DFT results

At the r²SCAN+rVV10 level, SrGa4Se7 (space group Pc) shows a cell volume per atom of 26.3 Å³ per atom.
At the r²SCAN level, GaPd2 (space group Pnma, #62) shows a ρ(300 K) for 8 nm × 8 nm wire (r2SCAN, SOC-corrected where applicable) of 22.0 μΩ·cm, a τ_Drude (300 K, r2SCAN, SOC-corrected where applicable) of 12.1 fs, a ρ_ph(77 K) from Ziman's formula (r2SCAN, with any SOC correction) of 3.29 μΩ·cm, a Drude plasma frequency from r2SCAN, SOC-corrected where applicable of 4.86 eV, a relative increase in electron-phonon resistivity with temperature at 300 K in r²SCAN (spin-orbit correction included, if any) of 0.350 % per K and a ratio of the resistivity along the least conductive direction to that along the most conductive of 2.61.